Computed values

reaction Ir(cod)(Cp)* → Ir(cod)* + (Cp)* on Ir(111) precovered with 5.6 CO per nm², 1.61 nm² cell, cod: 1,5-cyclooctadiene by harmonic transition-state theory on r2SCAN+rVV10//rev-vdW-DF2 (remark: the same calculation in rev-vdW-DF2 missed its lab check on clean surfaces' barriers; the path may rise further; only an estimate, as no saddle converged; may be too fast, as any rise to the separated fragments isn't counted) => log10 of the forward rate constant in s⁻¹ (200 °C) 6.8, log10 of the forward rate constant in s⁻¹ (300 °C) 7.7, log10 of the forward rate constant in s⁻¹ (400 °C) 8.3
AlClI₃(ads) → AlClI₂(ads) + I(ads) on Al/Cu-terminated θ-CuAl₂(101) by harmonic transition-state theory on rev-vdW-DF2 (remark: this method missed its lab check on barriers) => log10 of the forward rate constant in s⁻¹ (200 °C) 9.4, log10 of the forward rate constant in s⁻¹ (300 °C) 10.0, log10 of the forward rate constant in s⁻¹ (400 °C) 10.3, log10 of the backward rate constant in s⁻¹ (300 °C, per site at unit coverages) 2.4
elementary step CH₃CH₂I* → C₂H₅* + I* on CH₂CHCHCH₂-covered Ru(0001) with 2.0 preadsorbed CH₂CHCHCH₂ per nm², surface cell area 1.02 nm² by harmonic transition-state theory on RPBE//rev-vdW-DF2 (remark: the barrier may be too low, as DFT didn't follow the whole path) => log10 of the forward rate constant in s⁻¹ (200 °C) 11.8, log10 of the forward rate constant in s⁻¹ (300 °C) 12.1, log10 of the forward rate constant in s⁻¹ (400 °C) 12.4, log10 of the backward rate constant in s⁻¹ (300 °C, per site at unit coverages) 0.8
HCHO* dissociation to CH₂* and O* on the Mo(110) surface at a Cp precoverage of 2.3 nm⁻², surface cell area 1.75 nm² by harmonic transition-state theory on rev-vdW-DF2 (remark: this method missed its lab check on clean surfaces' barriers) => log10 of the forward rate constant in s⁻¹ (200 °C) 8.9, log10 of the forward rate constant in s⁻¹ (300 °C) 9.7, log10 of the forward rate constant in s⁻¹ (400 °C) 10.2, log10 of the backward rate constant in s⁻¹ (300 °C, per site at unit coverages) -5.5
the reaction Al(CH3CH(CH2)CH3)F2* → AlF2* + CH3CH(CH2)CH3* on Al-terminated NiAl(100) by harmonic transition-state theory on optB88-vdW//rev-vdW-DF2 (remark: the same calculation in rev-vdW-DF2 missed its lab check on barriers) => log10 of the forward rate constant in s⁻¹ (200 °C) 4.7, log10 of the forward rate constant in s⁻¹ (300 °C) 6.1, log10 of the forward rate constant in s⁻¹ (400 °C) 7.1, log10 of the backward rate constant in s⁻¹ (300 °C, per site at unit coverages) 6.0, log10 of the reaction probability per collision from the gas (300 °C) 0.0
elementary step CO* → C* + O* on HfN(100) (Hf/N-terminated) by harmonic transition-state theory on rev-vdW-DF2 (remark: this method missed its lab check on barriers; the barrier may be too low, as DFT didn't follow the whole path) => log10 of the forward rate constant in s⁻¹ (200 °C) 2.6, log10 of the forward rate constant in s⁻¹ (300 °C) 4.1, log10 of the forward rate constant in s⁻¹ (400 °C) 5.2, log10 of the backward rate constant in s⁻¹ (300 °C, per site at unit coverages) 3.8, log10 of the reaction probability per collision from the gas (300 °C) -1.4
reaction Rh(EtCp)(CO)2* + O* → Rh(cyclo[C(CHCH3)CHCHCHCH])(CO)2* + OH* on Rh(111) precovered with 7.6 O per nm², surface cell area 1.57 nm² by harmonic transition-state theory on r2SCAN+rVV10//rev-vdW-DF2 (remark: the same calculation in rev-vdW-DF2 missed its lab check on clean surfaces' barriers; the layer rearranges into a higher form than its reference, and a lower one may exist; the layer has a lower arrangement that the search missed; the search may have missed a lower arrangement of the layer; the slab's lower magnetic state isn't used; may be too fast, as any rise to the separated fragments isn't counted) => log10 of the forward rate constant in s⁻¹ (200 °C, per site at unit coverages) 6.0, log10 of the forward rate constant in s⁻¹ (300 °C, per site at unit coverages) 7.1, log10 of the forward rate constant in s⁻¹ (400 °C, per site at unit coverages) 7.9
reaction Zr(CH3CH(CH2)CH3)I3* + H* → ZrI3* + CH3CH(CH3)CH3* on Al-terminated D023-ZrAl3(110) by harmonic transition-state theory on r2SCAN+rVV10//rev-vdW-DF2 (remark: the same calculation in rev-vdW-DF2 missed its lab check on barriers) => log10 of the forward rate constant in s⁻¹ (200 °C, per site at unit coverages) 5.4, log10 of the forward rate constant in s⁻¹ (300 °C, per site at unit coverages) 6.8, log10 of the forward rate constant in s⁻¹ (400 °C, per site at unit coverages) 7.8, log10 of the backward rate constant in s⁻¹ (300 °C, per site at unit coverages) 6.1